Calculated properties

compound; theory; remark; electron barrier [eV]; hole barrier [eV]
NdTe(100) on a Sc₂O₃(100) substrate; r2SCAN+rVV10 with HSE06 band edges; "this method failed a lab check: a barrier's change between two metals on one substrate; 4f levels left out"; 1.04; 4.64